YbCu2Al (P63/mmc), (10-12) surface
functional: r²SCAN
vacuum work function: 3.65 eV

GaCrSe2 (R-3m), (0001) face
functional: r²SCAN
vacuum work function: 4.01 eV

ScPtAl (Pnma), (210) surface
functional: r²SCAN
vacuum work function: 3.98 eV

ThB12 (Fm-3m), (110) face
functional: r²SCAN
vacuum work function: 3.48 eV